DFT results

Task: estimate the DFT-r2SCAN result for La3Mg3Zn8 in Immm.
Answer: perceptual lightness L* 83, CIELAB red-green coordinate a* 1, CIELAB yellow-blue coordinate b* -1 and metric chroma C*ab 2

Task: estimate the DFT-r2SCAN result for Sn4Pd2Ni in R-3m, rhombohedral.
Answer: perceptual lightness L* 83, CIELAB red-green coordinate a* 1, CIELAB yellow-blue coordinate b* -3 and metric chroma C*ab 3

Q: What does DFT-r2SCAN give for GaZn5Ag6 in Cmmm, orthorhombic?
A: The perceptual lightness L* is 85, the CIELAB red-green coordinate a* is 2, the CIELAB yellow-blue coordinate b* is 1 and the metric chroma C*ab is 2.

Task: estimate the DFT-r2SCAN result for ZrNi2Si in Cmcm, orthorhombic.
Answer: perceptual lightness L* 79, CIELAB red-green coordinate a* 0.00, CIELAB yellow-blue coordinate b* 2 and metric chroma C*ab 2

Task: estimate the DFT-r2SCAN result for Pd3Sr2As3 in Immm, orthorhombic.
Answer: perceptual lightness L* 70, CIELAB red-green coordinate a* 4, CIELAB yellow-blue coordinate b* 2 and metric chroma C*ab 4

Task: estimate the DFT-r2SCAN result for Cu3Ca4Si in Pmm2, orthorhombic.
Answer: perceptual lightness L* 77, CIELAB red-green coordinate a* -2, CIELAB yellow-blue coordinate b* 8 and metric chroma C*ab 9

Q: What does DFT-r2SCAN give for AuNb2Ta in Cmmm, orthorhombic?
A: The perceptual lightness L* is 81, the CIELAB red-green coordinate a* is 3, the CIELAB yellow-blue coordinate b* is 4 and the metric chroma C*ab is 5.

Task: estimate the DFT-r2SCAN result for Ir5MgSc6 in Immm, orthorhombic.
Answer: perceptual lightness L* 73, CIELAB red-green coordinate a* 7, CIELAB yellow-blue coordinate b* 11 and metric chroma C*ab 13

Q: What does DFT-r2SCAN give for Pd5LaAs2 in Immm, orthorhombic?
A: The perceptual lightness L* is 74, the CIELAB red-green coordinate a* is -1, the CIELAB yellow-blue coordinate b* is 3 and the metric chroma C*ab is 3.

Task: estimate the DFT-r2SCAN result for PtRh3Zr4 in Pm, monoclinic.
Answer: perceptual lightness L* 77, CIELAB red-green coordinate a* 1, CIELAB yellow-blue coordinate b* 0.00 and metric chroma C*ab 1

Task: estimate the DFT-r2SCAN result for RhNi3Ca2Ge4 in P-4m2, tetragonal.
Answer: perceptual lightness L* 79, CIELAB red-green coordinate a* 3, CIELAB yellow-blue coordinate b* 9 and metric chroma C*ab 10

Q: What does DFT-r2SCAN give for Nb4AlC3 in P63/mmc?
A: The perceptual lightness L* is 80, the CIELAB red-green coordinate a* is 1, the CIELAB yellow-blue coordinate b* is 1 and the metric chroma C*ab is 1.

Task: estimate the DFT-r2SCAN result for Y2RhSi3 in Fmmm.
Answer: perceptual lightness L* 73, CIELAB red-green coordinate a* 4, CIELAB yellow-blue coordinate b* 2 and metric chroma C*ab 5

Task: estimate the DFT-r2SCAN result for Mo6V5Ta in Immm, orthorhombic.
Answer: perceptual lightness L* 82, CIELAB red-green coordinate a* -2, CIELAB yellow-blue coordinate b* 2 and metric chroma C*ab 3

Q: What does DFT-r2SCAN give for AgNi2S3 in P-3m1?
A: The perceptual lightness L* is 75, the CIELAB red-green coordinate a* is 4, the CIELAB yellow-blue coordinate b* is -1 and the metric chroma C*ab is 4.

Task: estimate the DFT-r2SCAN result for Ca2Au4ZnSn3 in P-4m2.
Answer: perceptual lightness L* 80, CIELAB red-green coordinate a* -3, CIELAB yellow-blue coordinate b* 5 and metric chroma C*ab 6

Task: estimate the DFT-r2SCAN result for Zn7Cu2Pd2 in Imm2, orthorhombic.
Answer: perceptual lightness L* 84, CIELAB red-green coordinate a* 1, CIELAB yellow-blue coordinate b* 7 and metric chroma C*ab 7

Q: What does DFT-r2SCAN give for Pd7Zr3 in C2/m, monoclinic?
A: The perceptual lightness L* is 77, the CIELAB red-green coordinate a* is 0.00, the CIELAB yellow-blue coordinate b* is -3 and the metric chroma C*ab is 3.

Q: What does DFT-r2SCAN give for La6SnGe in P4/mmm?
A: The perceptual lightness L* is 82, the CIELAB red-green coordinate a* is 1, the CIELAB yellow-blue coordinate b* is 6 and the metric chroma C*ab is 6.

Task: estimate the DFT-r2SCAN result for Y8AsP3Se4 in R-3m, rhombohedral.
Answer: perceptual lightness L* 47, CIELAB red-green coordinate a* -9, CIELAB yellow-blue coordinate b* -16 and metric chroma C*ab 19

Task: estimate the DFT-r2SCAN result for Al7Cu5Sr in Imm2, orthorhombic.
Answer: perceptual lightness L* 83, CIELAB red-green coordinate a* 1, CIELAB yellow-blue coordinate b* -2 and metric chroma C*ab 2

Task: estimate the DFT-r2SCAN result for Cu3As in Pm-3m.
Answer: perceptual lightness L* 72, CIELAB red-green coordinate a* 8, CIELAB yellow-blue coordinate b* -6 and metric chroma C*ab 10

Task: estimate the DFT-r2SCAN result for AuRh2Cr in P4/mmm, tetragonal.
Answer: perceptual lightness L* 88, CIELAB red-green coordinate a* -1, CIELAB yellow-blue coordinate b* 7 and metric chroma C*ab 7

Task: estimate the DFT-r2SCAN result for AlGa3In4Ba2 in P-4m2, tetragonal.
Answer: perceptual lightness L* 82, CIELAB red-green coordinate a* -1, CIELAB yellow-blue coordinate b* -4 and metric chroma C*ab 5